Computed values

formula  case  theory  remark  result
a-Al2O3 with OH coverage of 7.2 nm⁻²  C atom (bonded to 3 H and C; C-C 1.49 Å) of intact adsorbed acetone, coverage 0.90 per nm²  r2SCAN on r2SCAN+rVV10 geometries  one small patch, and a learned potential made the glass; the surface is metastable, as it has a lower form  Bader charge of C (ground state) -0.04 e; Bader charge of C (with the core hole, counting its charge) -1.12 e; adsorbate's gain of Bader electrons with the core hole (which overstates the charge transfer) 0.13
pristine NiAl (110) facet  C atom (bonded to N and 3 C) of intact adsorbed tBuNH2, coverage 1.08 per nm²  r2SCAN on r2SCAN+rVV10 geometries  the hole is probably overscreened in this small cell  Bader charge of C (with the core hole, counting its charge) -0.73 e; adsorbate's gain of Bader electrons with the core hole (which overstates the charge transfer) 0.34
clean Si(100)-p(2×2) with buckled dimers  C atom (in C2H5S; bonded to 3 H and C) of reacted EtSH (split into C2H5S (on Si) and H (on Si)), coverage 0.85 per nm²  r2SCAN on r2SCAN+rVV10 geometries  other products may be lower  Bader charge of C (ground state) 0.03 e; Bader charge of C (with the core hole, counting its charge) -1.07 e; adsorbate's gain of Bader electrons with the core hole (which overstates the charge transfer) 0.18
Ir(111)-(2×2) with 0.25 ML of O in fcc sites  C atom (in C4H12NSi; bonded to 3 H and Si; one of 2 alike) of reacted SiMe3(NMe2) (split into C4H12NSi (on Ir and O) and CH3 (on O)), coverage 0.98 per nm²  r2SCAN on r2SCAN+rVV10 geometries  other products may be lower  Bader charge of C (ground state) -0.80 e; range of the initial-state C 1s shifts over the like atoms (highest less lowest) 0.34 eV
bare Ru(0001) slab  C atom (bonded to 2 N, and to 3 Ru of the surface) of intact adsorbed 1,3-dimethylimidazol-2-ylidene, coverage 0.99 per nm²  r2SCAN on r2SCAN+rVV10 geometries  -  Bader charge of C (ground state) 0.40 e; Bader charge of C (with the core hole, counting its charge) -0.36 e; adsorbate's gain of Bader electrons with the core hole (which overstates the charge transfer) 1.01
a-SiO2 with OH coverage of 4.1 nm⁻²  C atom (in a molecule with no bond to the surface; bonded to 3 H and N; one of 4 alike) of intact adsorbed SiMe2(NMe2)2, coverage 0.69 per nm²  r2SCAN on r2SCAN+rVV10 geometries  one small patch, and a learned potential made the glass; the surface is metastable, as it has a lower form  Bader charge of C (ground state) 0.33 e; Bader charge of C (with the core hole, counting its charge) -0.78 e; adsorbate's gain of Bader electrons with the core hole (which overstates the charge transfer) 0.07; range of the initial-state C 1s shifts over the like atoms (highest less lowest) 0.29 eV
pristine RuAl (110) facet  C atom (bonded to 2 H and 2 C; one of 2 alike) of intact adsorbed tricarbonyl(1,3-cyclohexadiene)ruthenium, coverage 1.00 per nm²  r2SCAN on r2SCAN+rVV10 geometries  a charge-transfer final state, so the main line may lie higher  Bader charge of C (with the core hole, counting its charge) -1.09 e; adsorbate's gain of Bader electrons with the core hole (which overstates the charge transfer) 0.78
clean m-HfO2(-111)  C atom (bonded to H, 2 C and Ru, and to Hf of the surface) of intact adsorbed Ru(EtCp)2, coverage 0.76 per nm²  r2SCAN on r2SCAN+rVV10 geometries  -  Bader charge of C (ground state) -0.22 e; Bader charge of C (with the core hole, counting its charge) -1.26 e; adsorbate's gain of Bader electrons with the core hole (which overstates the charge transfer) 0.11